1. HF-induced splitting of Sn(OH)F$_2$-OSn(OH)$_3$ (SnO$_2$ model cluster) at its Sn–O bond with H$_3$O⁺ as co-reactant under aqueous conditions, 3 further explicit waters, etchant at 1 mol/L, its parts already together, a path on which the metal first binds the new group: LC-ωPBE-D3(BJ)/SMD//B3LYP-D4 (remark: this method missed its lab check; the change with temperature is unreliable; the metal has fewer neighbors than in many solids, so may react far more easily than its film; the metal may hold too few waters; ωB97M-V's barriers on metals are below measured ones; forms with a further bridge, which can be much lower, were left out) common logarithm of the transition-state theory (TST) rate per bond per second with 1 molar pre-associated etchant at 80 °C 1.6
2. amorphous oxide of In and Zn in the atomic ratio 5:1, O atom (neighbours Zn at 1.86 Å (which has 4 O), In at 2.03 Å (5 O), In at 2.12 Å (5 O); 2.11 Å from the defect) at an O vacancy (charge +2; the missing O was bonded to 3 In; nearest metals In at 2.1 Å, In at 2.1 Å, In at 2.7 Å, Zn at 3.0 Å and In at 3.8 Å): r²SCAN ΔSCF (remark: not checked against measurements; a learned potential made the glass; without the cell's charged background, about 0.2 eV higher per unit of positive charge) O 1s binding energy relative to the average for oxygen in the defect-free film 0.63 eV
3. Zn4 cluster adsorbed on clean TaC(100), unreacted with the surface: DFT-PBEsol (remark: the same calculation in r2SCAN+rVV10 missed its lab check) E(heaped or upright) − E(flat-lying) 0.89 eV
4. c-In$_2$O$_3$, interstitial silicon atom, charge +4, no free-carrier scattering: r²SCAN + T-matrix and Boltzmann transport (remark: this method missed its lab check on dopants that give free carriers; the defect's scattering is probably a little low) lattice thermal conductivity κ$_L$ (300 K, 1e17 defects/cm³) 13.4 W/mK, κ$_L$ at 300 K with 1 × 10¹⁸ defects/cm³ 13.3 W/mK, lattice thermal conductivity at 300 K for a defect concentration of 1 × 10¹⁹ cm⁻³ 12.4 W/mK, phononic thermal conductivity at 300 K with 1 × 10²⁰ defects per cubic centimeter 8.52 W/mK
5. H interstitial in amorphous SnO$_2$, Fermi level at the conduction band minimum, against ½H2: DD-PBE0 (remark: a learned potential made the glass; not checked against measurements) inter-sample standard deviation of the defect formation energy at its most stable site, charge +1 0.12 eV, standard deviation of the per-sample minimum formation energy over sites for q = -1 (non-hydride configurations excluded at q = -1) 0.24 eV
6. interstitial H in amorphous In-Ga-O with an In/Ga atomic ratio of 1/5, 180-atom sample no. 2: DD-PBE0 + transition-state theory with r²SCAN prefactors (remark: a learned potential made the glass; the activation energy is too high, to judge by measurements) common logarithm of the pre-exponential diffusion constant D₀ in cm² s⁻¹, charge state +1, 100 to 400 °C -1.8
7. Ge, substitutional carbon dopant complexed with a substitutional nitrogen dopant, net spin 1 μB at charge 0 and 0 μB at charge -1: DFT-r2SCAN (remark: this method missed its lab check) charge-state transition level (-1/0) referenced to the VBM 0.19 eV, charge-state transition level (-1/0) under the CBM 0.26 eV
8. SiH$_2$I$_2$* dissociation to SiHI$_2$* + H* on the Ru/Si termination of CsCl-type RuSi(110), I-precovered at 5.1 nm⁻², 0.97 nm² cell: harmonic transition-state theory on RPBE//rev-vdW-DF2 (remark: the reactant is unbound in this method, so this means little) 200 °C forward rate constant, log10(k/s⁻¹) 3.8, 300 °C forward rate constant, log10(k/s⁻¹) 5.4, 400 °C forward rate constant, log10(k/s⁻¹) 6.5
9. Al(CH$_3$)I on the θ-CuAl$_2$(101) surface terminated by Al and Cu: rev-vdW-DF2 Bader charge on the adsorbate (net) 0.21 e, ΔΦ$_{ads}$ at an area of 1.41 nm² per adsorbate -0.10 eV, maximum harmonic vibrational wavenumber of the adsorbate 3012 1/cm
10. H-terminated Si(110) (one H per top-layer Si atom), O atom (in OH; bonded to H, and to Si of the surface; donating an H bond to O; one of 2 alike) of reacted H2O2 (split into 2 × OH (on Si)), coverage 0.80 per nm²: PBEsol ΔSCF on r²SCAN+rVV10 geometries (remark: not checked against measurements; other products may be lower) O 1s core-electron binding energy shift (ΔCEBE) from the O with bonded neighbours H and O in H$_2$O$_2$ vapour -4.59 eV
11. amorphous oxide of Ga and Zn in the atomic ratio 2:1, O atom (bonded to 3 Ga and 1 Zn at 1.88 to 2.18 Å), defect-free, quenched sample 5: r²SCAN with semicore states (remark: such values missed their lab check; a learned potential made the glass) ¹⁷O quadrupolar coupling constant C_Q -2.70 MHz
12. a free-standing (001) film of 6 cation layers cut from polar orthorhombic (Pca21) ZrO2, polar axis c, in-plane lattice relaxed, with areas as cut, bare, faces named by its polarization as cut: r²SCAN+rVV10 (remark: not checked against measurements; the film left that phase as it relaxed, and what it became depends on the search) stabilization from relaxing the in-plane cell 136.5 meV per cation
13. H_i in the interfacial region of HfSiO$_4$ on Si(001), 0.2 Å into the amorphous HfSiO4 from interface 1, the upper (001) face of Si against HfSiO4, bonded to 1 Hf + 1 Si at charge +1, bonded to 1 Si at charge -1, Fermi level at the VBM of Si, against H2 molecules: DFT-HSE06 (remark: one site in one model; not checked against measurements) defect formation energy in charge state -1 1.55 eV
14. clean GaN(10$\bar{1}$0) slab, surface Ga atom (bonded to 3 N, and to Cl of the adsorbate; 0.2 Å below the adsorbate-free surface's top heavy atom; one of 2 alike) beside reacted SiHCl3 (split into Cl2HSi (on Ga and N) and Cl (on Ga)), coverage 1.01 per nm²: PBEsol ΔSCF on r²SCAN+rVV10 geometries (remark: its lab check passed, but had no case like this; its calibration, in a metal, may not carry over; other products may be lower) Ga 2p3/2 core-level binding energy (CLBE, from the surface's pre-adsorption vacuum level, aligned to one measured peak) 1121.91 eV
15. hydroxylated α-Al$_2$O$_3$(0001) surface with 15.3 bridging OH groups per nm², band of the symmetric N-C stretch of CH3 bonded to N (mixed with the bend of OH bonded to two Al; rock of CH3 bonded to N; one mode per cell) at the reacting site after the step O-H* + SiMe2(NMe2)2 → O-SiMe2(NMe2)* + HNMe2, 1.4 nm² cell: DFT-PBEsol (remark: not checked against measurements; the product may have lower forms) I$_{IR}$ per cell (E ⊥ surface) 25 km/mol
16. bare tetragonal SrTiO3(001), SrO-ended, ordered monolayer of the alcohol C10H5F17O (R-OH → RO* + H*, R = 1H,1H,2H,2H-perfluorodecyl, H* on a surface anion), 3.3 molecules per nm², 1 per cell: rev-vdW-DF2 (remark: this kind of calculation missed its lab check; such tilts were far too large) chain tilt angle from the surface normal 40 degrees